Formula; System; Functional; Remark; Net s spin on the atom (in its PAW sphere) [electrons]; Net p spin on the atom (in its PAW sphere) [electrons]; Net d spin on the atom (in its PAW sphere) [electrons]
amorphous indium zinc oxide with an atomic In:Zn ratio of 1:3; "Zn atom (neighbours O at 1.90, 1.94, 1.95 and 2.03 Å; nearest metal Zn at 2.92 Å; 4.0 Å from the defect) at an O vacancy holding two H (charge +1; as two H on metals; the missing O was bonded to 1 In and 3 Zn; nearest metals In at 1.9 Å, Zn at 2.1 Å, Zn at 2.2 Å, Zn at 2.4 Å and In at 3.3 Å)"; DFT (r2SCAN); "a learned potential made the glass; the structure isn't a minimum in HSE06; this form is never the stable one in HSE06"; -0.003; 0.000; 0.016